1. Ga2NAs (P-4m2): PBEsol calculated density 5.788 g/cc, mean distance to the closest neighbouring atom 2.133 Å, a-axis lattice constant 3.594 Å, lattice constant c 5.071 Å, ⟨dNN⟩ (N site, 4-fold coordination) 2.056 Å
2. CoW15 (Pm-3m): PBEsol net magnetic moment μ 0.11 Bohr magnetons per atom
3. L10 PtNi, spins alternating (001) planes: r2SCAN (remark: doubtful: it includes the strain energy of another functional's geometry) relative energy E_rel (FM-initialized state taken as zero) 72.90 meV per Ni atom
4. zinc-blende gallium nitride (F-43m): B3LYP computed E_gap 3.02 eV; vs measured: band gap = 3.28 eV (zincblende, 0 K)
5. Sr2Cs5As3 (I4/mmm), +1.5% biaxial strain in the (100) plane, other dimensions held: PBE mean distance to the closest neighbouring atom 3.617 Å, minimum first-shell coordination distance d_min of Cs 3.803 Å, longest center-to-vertex distance in the Cs coordination polyhedron 4.064 Å
6. WNb3Se7Te (P3m1), -0.75% biaxial strain in the (0001) plane: GFN1-xTB (tight binding) cell volume per atom 17.5 Å^3/atom
7. InNaBr4 (P3m1): optB88-vdW (remark: without LO-TO splitting) maximum zone-center phonon frequency (no LO-TO splitting) 172 cm⁻¹
8. CaF2-type nickel disilicide, +1.5% biaxial strain in the (111) plane: PBEsol DOS at the Fermi level 0.304 states/eV per atom, average band velocity magnitude at EF 6.589 10⁵ m/s, E(ε) − E(0) 4.783 meV atom⁻¹, average in-plane stress (σxx + σyy)/2 (tensile > 0) 3.939 GPa
9. CuRuTi2 (P21/m): LDA formation energy -0.22 eV atom⁻¹
10. CuAu-ordered Ga2PAs: LDA computed direct gap Eg,dir 0.902 eV; vs measured: GaP0.5As0.5 (alloy, F-43m): smallest direct gap = 2.04 eV (polycrystal, 1e+17 carriers per cm³, 300 K, electroreflectance)
11. Cs2GeSnI6 (P4/m): PET-OMat-S (machine-learned potential) cell volume per atom 46.1 Å^3/atom
12. Al2ScLaO6 (Imm2): WC average electron effective mass 1.58 m0